Simulation summary

r2SCAN predicts that $\mathrm{P_{O}}$ (site 2 of 3) in SnHf$_{2}$Pb$_{3}$O$_{9}$ (No. 156) (1 in 18) (remark: doubtful) has a substitutional energy of 5.88 eV.
SOGGA predicts that $\mathrm{Ga_{Cd}}$ in CdSr$_{2}$O$_{3}$ (No. 44) (1 in 5) (remark: doubtful: it includes the strain energy of another functional's geometry) has a substitutional energy of -0.88 eV.
SevenNet-l3i5 (machine-learned potential) gives Ca substituting for Lu in Lu2MnSe4 (I41/amd) (1 in 8) a substitutional energy of 1.08 eV.
SevenNet-0+D3(BJ) (machine-learned potential) predicts that $\mathrm{Pb_{In}}$ (site 2 of 7) in GaIn$_{7}$Se$_{6}$S$_{2}$ (No. 156) (1 in 21) has a substitutional energy of 0.56 eV.